Simulation summary

With r²SCAN, we obtain for a Si dangling bond (backed by three O) near the interface of SiO2 on the polar faces of 4H-SiC (4.6 Å into the amorphous SiO2 from interface 1, the Si face, (0001), of 4H-SiC against SiO2, total charge 0, reaction: Si• + H2S → Si-SH + H) (remark: one path at one site in one model; not checked against measurements) a forward barrier of 0.29 eV, a reverse barrier of 0.05 eV and a reaction energy (final less initial state) of 0.24 eV.